Simulation summary

* AlNiP (space group P4/nmm): PBEsol+DMFT calculated energy band gap 0.00 eV
* CaLaAuZn (space group F-43m): SOGGA calculated energy band gap 0.00 eV
* In4PBi3 (space group #215), cell parameters taken from In4AsBi3: DFT-PBEsol calculated energy band gap 0.00 eV
* hafnium lead oxide Hf3PbO8 (space group #71), biaxial ε∥ = -1%, (001) plane: DFT-r2SCAN calculated energy band gap 2.12 eV
* cadmium zinc telluride Cd2ZnTe3 (space group #156), (0001) in-plane biaxial strain of +1%, no out-of-plane cell relaxation: rMGGAC calculated energy band gap 1.95 eV
* Ag3Ga intermetallic (space group #221), biaxial ε∥ = +1.6%, (111) plane: DFT-HSE06 calculated energy band gap 0.00 eV
* Al2STe2 (space group #44): PBEsol+SOC calculated energy band gap 2.18 eV
* NbZrCGe (space group #164): WC calculated energy band gap 0.00 eV
* scandium gold zinc silicide Sc2AuZnSi2 (space group #187), cell parameters taken from La2AuZnSi2: WC calculated energy band gap 0.00 eV
* Na2TeO4 (space group I4/mmm): PBEsol0 calculated energy band gap 3.77 eV
* Y2RuNiZn (space group Imm2): optB88-vdW calculated energy band gap 0.00 eV
* Sc2Co3Ga intermetallic (space group #166), +1% axial strain along [1-100] at fixed cross-section: DFT-HSE06 calculated energy band gap 0.00 eV
* GaBP2 (space group #115), +1% axial strain along [001] at fixed cross-section: DFT-HSE06 calculated energy band gap 1.16 eV
* La2Ge2Se (space group R-3m), +1.5% shear strain between [0001] and [11-20]: r2SCAN+SOC calculated energy band gap 0.00 eV
* strontium calcium cadmium oxide Sr4CaCdO6 (space group #12): mBJ calculated energy band gap 4.61 eV
* NaAlAsH (space group P63mc), on the lattice of NaAlPH: DFT-HSE06 calculated energy band gap 2.64 eV